DFT results

With r2SCAN, we obtain for AgSn (R-3m) a V/N of 22 A^3/atom.